| Crystal | Case | Theory | Remark | Thermochemical threshold energy at 0 K [eV] |
|---|---|---|---|---|
| Br-loss channel forming SiCl2Br⁻ in DEA to gaseous SiCl2Br2 | - | PBE0-D3(BJ)//ωB97X-D3(BJ) | not checked against measurements | 0.91 |
| gas-phase dissociative ionization e⁻ + VMe2 → VMe⁺ + CH3 + 2 e⁻ | - | PBE0-D3(BJ)//ωB97X-D3(BJ) | not checked against measurements; a structure keeps a stray imaginary mode | 9.18 |
| the gas-phase ion-pair formation e⁻ + Co(CO)(NO)(N2) → Co(CO)(NO)⁻ + N2⁺ + e⁻ | - | ωB97M-V//ωB97X-D3(BJ) | not checked against measurements; spin-contaminated | 14.95 |
| gas-phase dissociative ionization e⁻ + InH3(NCMe) → InH2(NCMe) + H⁺ + 2 e⁻ | NCMe: acetonitrile | ωB97M-V//ωB97X-D3(BJ) | not checked against measurements | 16.62 |
| the gas-phase dissociative ionization e⁻ + FeBr(CO) → Fe(CO) + Br⁺ + 2 e⁻ | - | ωB97M-V//ωB97X-D3(BJ) | not checked against measurements; a ground state's spin is unsure | 16.07 |
| dissociative electron ionisation of isolated SnH3(SH) (products: SnH3, SH⁺, 2 e⁻) | - | B2GP-PLYP-D3(BJ)//ωB97X-D3(BJ) | not checked against measurements | 13.38 |
| the gas-phase ion-pair formation e⁻ + Re(O)Me → ReMe⁺ + O⁻ + e⁻ | - | r2SCAN-D4//ωB97X-D3(BJ) | not checked against measurements; includes a large, rough spin-orbit shift | 12.27 |
| gas-phase dissociative electron attachment e⁻ + ZnMe(NiPr2) → ZnMe⁻ + NiPr2 | - | PBE0-D3(BJ)//ωB97X-D3(BJ) | not checked against measurements | 2.20 |
| the gas-phase dissociative ionization e⁻ + Ru(CO)3(NCMe) → Ru(CO)3 + MeCN⁺ + 2 e⁻ | NCMe: acetonitrile | PBE0-D3(BJ)//ωB97X-D3(BJ) | not checked against measurements | 13.25 |
| gas-phase dissociative electron attachment e⁻ + Sn(O)Me → SnO + CH3⁻ | - | ωB97M-V//ωB97X-D3(BJ) | not checked against measurements | 0.58 |
| gas-phase dissociative electron attachment e⁻ + Si(vinyl)F3 → SiF3 + C2H3⁻ | - | B2GP-PLYP-D3(BJ)//ωB97X-D3(BJ) | not checked against measurements | 3.99 |
| appearance of H⁺ from gaseous SiH2(OH)2 under electron impact (co-products: SiH(OH)2 + 2 e⁻) | - | PBE0-D3(BJ)//ωB97X-D3(BJ) | not checked against measurements | 17.44 |
| electron-impact fragmentation of SiH3(OH) gas into the positive ion SiH3⁺ and the negative ion OH⁻ | - | PBE0-D3(BJ)//ωB97X-D3(BJ) | not checked against measurements | 11.65 |
| gas-phase dissociative ionization e⁻ + Et2O → CH3CH2OCH2CH2 + H⁺ + 2 e⁻ | parent molecule: diethyl ether | ωB97M-V//ωB97X-D3(BJ) | - | 17.77 |
| gas-phase dissociative ionization e⁻ + PhEt → Ph + C2H5⁺ + 2 e⁻ | parent molecule: ethylbenzene | CCSD(T)//ωB97X-D3(BJ) | - | 12.44 |
| gas-phase electron-impact dissociative ionization NiH + e⁻ → H⁺ + Ni + 2e⁻ | - | r2SCAN-D4//ωB97X-D3(BJ) | not checked against measurements; the double hybrid and the other functionals disagree; an electronic state is unsure | 16.41 |